RbNbOBr2Cl2 (C2)
functional: r²SCAN+rVV10
E_exf per unit area: 11.8 meV/Å²
energy per atom required to isolate a layer from the bulk: 51 meV per atom
exfoliation energy E_exf referenced to a more stable stacking sequence: 13.3 meV/Å²
monolayer ionization potential: 7.63 eV
monolayer electron affinity: 5.27 eV

VSb3Se8 (R-3m)
functional: r²SCAN+rVV10
E_exf per unit area: 18.1 meV/Å²
energy per atom required to isolate a layer from the bulk: 75 meV per atom
monolayer density of states at the Fermi level: 0.24 per eV per atom
monolayer work function: 5.58 eV
M_tot (monolayer): 1.98 μB per formula unit

GaGeAsS (P3m1)
functional: r²SCAN+rVV10
E_exf per unit area: 15.6 meV/Å²
energy per atom required to isolate a layer from the bulk: 46 meV per atom
exfoliation energy E_exf referenced to a more stable stacking sequence: 16.3 meV/Å²
work function difference ΔΦ between the two faces of the monolayer: 0.19 eV

AcTeI (Pmmn)
functional: r²SCAN+rVV10
E_exf per unit area: 12.7 meV/Å²
energy per atom required to isolate a layer from the bulk: 67 meV per atom
monolayer ionization potential: 6.21 eV
monolayer electron affinity: 3.49 eV

VTe5 (Cmcm)
functional: r²SCAN+rVV10
E_exf per unit area: 17.1 meV/Å²
energy per atom required to isolate a layer from the bulk: 75 meV per atom
monolayer density of states at the Fermi level: 0.13 per eV per atom
single-layer band overlap: 0.22 eV
monolayer work function: 4.49 eV

AmSe2I2 (P-1)
functional: r²SCAN+rVV10
E_exf per unit area: 14.5 meV/Å²
energy per atom required to isolate a layer from the bulk: 73 meV per atom
monolayer density of states at the Fermi level: 0.21 per eV per atom
single-layer band overlap: 0.05 eV

AuSBr (P2_1/c)
functional: r²SCAN+rVV10
E_exf per unit area: 16.5 meV/Å²
energy per atom required to isolate a layer from the bulk: 65 meV per atom
monolayer ionization potential: 7.05 eV
monolayer electron affinity: 5.61 eV

Cr3SBr4Cl3 (P3m1)
functional: r²SCAN+U+rVV10
E_exf per unit area: 14.9 meV/Å²
energy per atom required to isolate a layer from the bulk: 59 meV per atom
work function difference ΔΦ between the two faces of the monolayer: 0.56 eV
M_tot (monolayer): 9 μB per formula unit

Ca2CoSi (R3m)
functional: r²SCAN+rVV10
E_exf per unit area: 54.5 meV/Å²
energy per atom required to isolate a layer from the bulk: 184 meV per atom
monolayer density of states at the Fermi level: 0.88 per eV per atom
monolayer work function: 3.05 eV
monolayer thickness excluding van der Waals radii: 3.69 Å

NbPtSe4 (Cm)
functional: r²SCAN+rVV10
E_exf per unit area: 23.2 meV/Å²
energy per atom required to isolate a layer from the bulk: 83 meV per atom
monolayer density of states at the Fermi level: 0.62 per eV per atom
work function difference ΔΦ between the two faces of the monolayer: 0.14 eV
monolayer thickness excluding van der Waals radii: 3.49 Å

HoSI (Pmmn)
functional: r²SCAN+rVV10
remark: 4f levels left out
E_exf per unit area: 12.0 meV/Å²
energy per atom required to isolate a layer from the bulk: 44 meV per atom
monolayer ionization potential: 6.87 eV
monolayer electron affinity: 3.73 eV
monolayer thickness excluding van der Waals radii: 6.63 Å

CaAl2(NH2)8 (Pc)
functional: r²SCAN+rVV10
E_exf per unit area: 19.4 meV/Å²
energy per atom required to isolate a layer from the bulk: 28 meV per atom
monolayer ionization potential: 4.90 eV
monolayer electron affinity: 1.28 eV
monolayer thickness excluding van der Waals radii: 8.21 Å